Calculated properties

With harmonic transition-state theory on optB88-vdW//rev-vdW-DF2, we obtain for CH₃CH(CH₃)NCHCNCH(CH₃)CH₃ loss from surface-bound Co(CH₃CH(CH₃)NCHCNCH(CH₃)CH₃), with both fragments remaining adsorbed, on Co/Si-terminated CoSi₂(110) (remark: the same calculation in rev-vdW-DF2 missed its lab check on barriers; an earlier saddle may be higher) a log10 k_fwd (s⁻¹) at 200 °C of 10.4, a log10 k_fwd (s⁻¹) at 300 °C of 10.8, a log10 k_fwd (s⁻¹) at 400 °C of 11.0 and a log10(k_rev/s⁻¹) at 300 °C, per site at unit coverages of 5.3.
With rev-vdW-DF2, we obtain for the splitting of an AlF adsorbate into aluminum and fluorine adatoms on the Ni₂Al₃(101̄1) face terminated by its aluminum layer (remark: this method puts whole depositions too far uphill) a reaction energy relative to isolated adsorbed species, without coadsorbate interactions of -0.22 eV.
Calculations on sphalerite-type GaN with Sr and Ti occupying 4.17% and 4.17% of the cation sublattice, respectively (zero pressure, one Ga₄₄Sr₂Ti₂N₄₈ SQS) with HSE06 on r2SCAN+rVV10 geometries (remark: not checked against measurements) yield a VBM relative to wurtzite, aligned at the anions of 0.44 eV and a shift of the conduction band minimum from its wurtzite-phase value, referenced to the anions of -0.16 eV.
Calculations on an O atom (neighbours Ga at 1.88 Å (which has 5 O), Zn at 2.07 Å (5 O), In at 2.08 Å (5 O), Zn at 2.27 Å (5 O); 3.16 Å from the defect) at an O vacancy (charge +2; the missing O was bonded to 3 In; nearest metals In at 2.5 Å, In at 2.6 Å, In at 3.0 Å, Zn at 3.2 Å and Zn at 3.4 Å) in amorphous In-Ga-Zn oxide (In:Ga:Zn = 3:1:2) (1 eV broadening, energy scale calibrated to ZnO's measured peak) with r2SCAN with half a core hole (remark: not checked against measurements; a learned potential made the glass) yield a maximum cross-section σ_max of the 1st of 3 O K-edge absorption peaks of 1.26 Mb, a peak absorption cross section at the oxygen K edge (2nd peak out of 3) of 0.84 Mb and a maximum cross-section of the 3rd of 3 peaks in the O K-edge absorption spectrum of 0.61 Mb.
With harmonic transition-state theory on r2SCAN+rVV10//rev-vdW-DF2, we obtain for the reaction SiH(CH3)3* → Si(CH3)3* + H* on Ru(0001) precovered with 1.3 hfac per nm² (1.59 nm² cell, hfac: hexafluoroacetylacetonate) (remark: the same calculation in rev-vdW-DF2 missed its lab check on clean surfaces' barriers; an adsorbed state may be short-lived; it may split as it lands; no saddle was found on the path; may be too fast, as any rise to the separated fragments isn't counted) a log10 k_fwd (s⁻¹) at 200 °C of 12.4, a log10 k_fwd (s⁻¹) at 300 °C of 12.6 and a log10 k_fwd (s⁻¹) at 400 °C of 12.7.
Calculations on the reaction Si3H8* → SiH3SiH2* + SiH3* on Ni-terminated δ-Ni2Si(100) (axes b < a < c) precovered with 2.9 CH2CHCH2 per nm² (1.05 nm² cell) with rev-vdW-DF2 (remark: the layer rearranges into a higher form than its reference, and a lower one may exist) yield a Si–Si distance at the transition state (breaking bond) of 3.51 angstrom, a magnitude of the TS imaginary frequency with the slab atoms held fixed of 512 cm^-1, a total net Bader charge of the adsorbed species in the TS geometry of -0.08 e and a zero-point vibrational energy correction to the forward reaction barrier of -0.04 eV.
Calculations on the reaction TiI4* → TiI3* + I* on Al-terminated γ-TiAl(110) precovered with 3.7 CH3CH(CH2)CH3 per nm² (surface cell area 1.37 nm²) with harmonic transition-state theory on rev-vdW-DF2 (remark: this method missed its lab check on clean surfaces' barriers; the surface itself rearranges; an adsorbed state may be short-lived; the layer rearranges into a higher form than its reference, and a lower one may exist; may include a further rebuilding of the surface; may be too fast, as any rise to the separated fragments isn't counted; DFT didn't follow the whole path) yield a log10 k_fwd (s⁻¹) at 200 °C of -3.3, a log10 k_fwd (s⁻¹) at 300 °C of -0.8 and a log10 k_fwd (s⁻¹) at 400 °C of 1.1.
With hybrid DFT (HSE06), we obtain for Si on Hf's site next to a vacancy of O in HfZrO4 (Pc) (on the O site with 2 Hf + 2 Zr neighbours at a mean 2.19 Å, net spin 1 μB at charge +1 and 0 μB at charge 0, in a metastable form at charge 0) (remark: one charge is never the lowest (negative U); such values missed their lab check) a Franck–Condon relaxation energy in charge state +1 after a vertical transition from charge state 0 of 0.90 eV, a mean number of phonons emitted (Huang–Rhys factor) on relaxing in charge state +1 from the charge 0 geometry of 23, an effective phonon frequency ħΩ for charge state +1 in the +1/0 configuration coordinate diagram of 31 meV, a Franck–Condon relaxation energy in charge state 0 after a vertical transition from charge state +1 of 0.84 eV, a mean number of phonons emitted (Huang–Rhys factor) on relaxing in charge state 0 from the charge +1 geometry of 22 and an effective phonon frequency ħΩ for charge state 0 in the +1/0 configuration coordinate diagram of 31 meV.